DFT results

Compound, Symmetry, Functional, Mean atomic volume [A^3/atom]
CaBiO₃, Pnma, DFT (r2SCAN), 15